Computed values

RhZr₄Ge in I422, no. 97, Sb_Ge center, site fraction 1/4
functional: AM05
DOS within ~0.4 eV of E_F: 1.041 states/eV per atom